DFT results

crystal	system	functional	remark	Fermi-referenced Mo 3d5/2 XPS binding energy calibrated to a single measured peak [eV]	Mo 3d5/2 binding energy shift relative to the substrate peak [eV]
Mo(110) (clean surface)	surface Mo atom (bonded to 10 Mo, and to C of the adsorbate; level with the adsorbate-free surface's top heavy atom; one of 3 alike) beside the adsorbed product of the step ZnEt* → Zn* + Et* (earlier: ZnEt2 dissociates at its bond to Et), surface coverage 0.89 nm⁻²	RPBE ΔSCF on r²SCAN+rVV10 geometries	its lab check passed, but had no case like this; the product may have lower forms	227.73	-0.17